PBEsol predicts that SiGe (Imm2) has a K0 of 78 GPa.

MACE-MPA-0+D3(BJ) (machine-learned potential) predicts that cubic HfO2 (Fm-3m) has a K0 of 259 GPa. In experiments on HfO2 (PbCl2 type, Pnma), the bulk modulus is 340 GPa.

PBE+D3(BJ) gives ReSeTe (P63mc) a K0 of 46 GPa.

SevenNet-l3i5 (machine-learned potential) predicts that MgZn3Se4 (Pm-3m) has a K0 of 68 GPa.

PBE predicts that Al₃P₂As (Imm2) has a K0 of 77 GPa.

PBEsol predicts that FeAlO3 (R32) has a K0 of 211 GPa.

r2SCAN gives 4H-germanium a K0 of 74 GPa. When Ge (4-coordinated, Fd-3m) is measured, the bulk modulus is 75 GPa.

SevenNet-l3i5 (machine-learned potential) gives Sc₂YAlO₆ (P6̄m2) a K0 of 161 GPa.

MACE-MPA-0 (machine-learned potential) gives VMoP₂ (P6̄m2) a K0 of 161 GPa.

PBEsol gives LiTaTeO6 (Imma) a K0 of 114 GPa.

SevenNet-0 (machine-learned potential) gives CsCl-type IrAl a K0 of 237 GPa.

MACE-MPA-0 (machine-learned potential) gives In₅Al₂P₂As₅ (R3m) a K0 of 61 GPa.

MACE-MPA-0 (machine-learned potential) gives SbPbPO6 (P312) a K0 of 107 GPa.

SevenNet-l3i5 (machine-learned potential) predicts that LiAuS2 (P-1) (P-1 order with 64% unlike pairs) has a K0 of 16 GPa.

MACE-MPA-0 (machine-learned potential) predicts that CoNi2Cu (Cmmm) has a K0 of 192 GPa.

PBEsol predicts that Fe (Fm-3m) (remark: doubtful) has a K0 of 320 GPa. Measurements on Fe (bcc, Im-3m) find a bulk modulus of 160 GPa.

PET-OMat-S (machine-learned potential) gives W3Mo3Co7 (R3m) a K0 of 236 GPa.

PBE predicts that CdZnO₂ (P3m1) has a K0 of 103 GPa.

MACE-MPA-0 (machine-learned potential) predicts that CoCu (P3̄m1) has a K0 of 159 GPa.

PBE gives GeSi₂C₃ (P3m1) (at the lattice parameters of PbSi₂C₃) a K0 of 90 GPa.

PET-MAD-S 1.6 (machine-learned potential) gives KTlI₂ (P3̄m1) a K0 of 13 GPa.

LDA predicts that CoAl₂ (P3̄m1) (ferromagnetic configuration) has a K0 of 128 GPa.

MACE-MPA-0 (machine-learned potential) gives CaCd₂PSb (P3m1) a K0 of 42 GPa.

PBEsol predicts that AgCuPdAl (F4̄3m) (at the lattice parameters of AgCuPdSn) has a K0 of 78 GPa.